Computed values

r²SCAN predicts that NiRhIn2 [P4/mmm] has a ⟨V_Bader⟩(Ni) of 14.1 Å³, a ⟨V_Bader⟩(Rh) of 17.9 Å³ and a ⟨V_Bader⟩(In) of 15.8 Å³.
r²SCAN gives LaPd4Al6 [P-6m2, #187] a g(EF) of 0.38 per eV per atom.